crystal, symmetry, case, functional, remark, result
α-Al₂O₃, No. 167, "Nb at the Al position, in its lowest form at each charge", HSE06, the supercell may bias an open shell's anisotropy; not checked against measurements, slope of the formation energy with tensile biaxial strain in the (001) plane (charge 0) -283 meV/%; slope of the formation energy with tensile strain under uniaxial stress along [100] (charge 0) -99 meV/%
monoclinic HfO₂, No. 14, "Ti at the Hf position paired with the F interstitial, in its lowest form at each charge", HSE06, the pair may not be bound; the supercell may bias an open shell's anisotropy; not checked against measurements, "slope of the formation energy with tensile biaxial strain in the (001) plane (charge -3, Fermi level at the valence band top) -120 meV/%; slope of the formation energy with tensile strain under uniaxial stress along [100] (charge -3, Fermi level at the valence band top) -108 meV/%"
β-Si₃N₄, -, "Zn at the Si position, in its lowest form at each charge", HSE06, the supercell may bias an open shell's anisotropy; not checked against measurements, "slope of the formation energy with tensile biaxial strain in the (001) plane (charge -1, Fermi level at the valence band top) -246 meV/%; slope of the formation energy with tensile strain under uniaxial stress along [100] (charge -1, Fermi level at the valence band top, minimum over orientations) -103 meV/%; slope of the formation energy with tensile strain under uniaxial stress along [100] (charge -1, Fermi level at the valence band top, maximum over orientations) -20 meV/%"
rutile SnO2, P42/mnm, "F on O's site next to a vacancy of Sn, in its lowest form at each charge", HSE06, the supercell may bias an open shell's anisotropy; not checked against measurements, "slope of the formation energy with tensile biaxial strain in the (001) plane (charge -2, Fermi level at the valence band top) -194 meV/%; slope of the formation energy with tensile strain under uniaxial stress along [100] (charge -2, Fermi level at the valence band top, minimum over orientations) -51 meV/%; slope of the formation energy with tensile strain under uniaxial stress along [100] (charge -2, Fermi level at the valence band top, maximum over orientations) -30 meV/%"
HfZrO4, Pc, "Cu on Hf's site, an ordered alloy, in its lowest form at each charge", r²SCAN, the supercell may bias an open shell's anisotropy; not checked against measurements, "slope of the formation energy with tensile biaxial strain in the (001) plane (charge -2, Fermi level at the valence band top) 38 meV/%; slope of the formation energy with tensile strain under uniaxial stress along [100] (charge -2, Fermi level at the valence band top) 38 meV/%"
zircon (ZrSiO₄), -, "N at the O position, in its lowest form at each charge", r²SCAN, the supercell may bias an open shell's anisotropy; not checked against measurements, "slope of the formation energy with tensile biaxial strain in the (001) plane (charge 0) -41 meV/%; slope of the formation energy with tensile strain under uniaxial stress along [100] (charge 0, minimum over orientations) -42 meV/%; slope of the formation energy with tensile strain under uniaxial stress along [100] (charge 0, maximum over orientations) 3 meV/%"
hexagonal La₂O₃, No. 164, "Co at the La position, in its lowest form at each charge", DD-r2SCAN, the supercell may bias an open shell's anisotropy; not checked against measurements, "slope of the formation energy with tensile biaxial strain in the (001) plane (charge -1, Fermi level at the valence band top) 111 meV/%; slope of the formation energy with tensile strain under uniaxial stress along [100] (charge -1, Fermi level at the valence band top, minimum over orientations) 20 meV/%; slope of the formation energy with tensile strain under uniaxial stress along [100] (charge -1, Fermi level at the valence band top, maximum over orientations) 22 meV/%"
anatase TiO2, I41/amd, "Al on Ti's site next to a vacancy of O, in its lowest form at each charge", HSE06, the supercell may bias an open shell's anisotropy; not checked against measurements, "slope of the formation energy with tensile biaxial strain in the (001) plane (charge +2, Fermi level at the valence band top) -27 meV/%; slope of the formation energy with tensile strain under uniaxial stress along [100] (charge +2, Fermi level at the valence band top, minimum over orientations) -85 meV/%; slope of the formation energy with tensile strain under uniaxial stress along [100] (charge +2, Fermi level at the valence band top, maximum over orientations) 64 meV/%"
MgO, No. 225, "Mn at the Mg position, in its lowest form at each charge", r²SCAN, the supercell may bias an open shell's anisotropy; not checked against measurements, "slope of the formation energy with tensile biaxial strain in the (001) plane (charge +1, Fermi level at the valence band top, minimum over orientations) -42 meV/%; slope of the formation energy with tensile biaxial strain in the (001) plane (charge +1, Fermi level at the valence band top, maximum over orientations) 50 meV/%; slope of the formation energy with tensile strain under uniaxial stress along [110] (charge +1, Fermi level at the valence band top, minimum over orientations) -20 meV/%; slope of the formation energy with tensile strain under uniaxial stress along [110] (charge +1, Fermi level at the valence band top, maximum over orientations) 24 meV/%"
m-ZrO₂, -, "O self-interstitial paired with an O self-interstitial, in its lowest form at each charge", HSE06, the supercell may bias an open shell's anisotropy; not checked against measurements, "slope of the formation energy with tensile biaxial strain in the (001) plane (charge +1, Fermi level at the valence band top) -84 meV/%; slope of the formation energy with tensile strain under uniaxial stress along [100] (charge +1, Fermi level at the valence band top) -4 meV/%"
InGaZnO₄, No. 10, "Al at the Zn position paired with Li at the Zn position, with its cations ordered, in its lowest form at each charge", DD-r2SCAN, the supercell may bias an open shell's anisotropy; not checked against measurements, "slope of the formation energy with tensile biaxial strain in the (001) plane (charge +1, Fermi level at the valence band top) 153 meV/%; slope of the formation energy with tensile strain under uniaxial stress along [100] (charge +1, Fermi level at the valence band top) 34 meV/%"
β-Ga₂O₃, -, "Cu at the Ga position, in its lowest form at each charge", r²SCAN, the supercell may bias an open shell's anisotropy; not checked against measurements, "slope of the formation energy with tensile biaxial strain in the (001) plane (charge -1, Fermi level at the valence band top) -52 meV/%; slope of the formation energy with tensile strain under uniaxial stress along [100] (charge -1, Fermi level at the valence band top) 12 meV/%"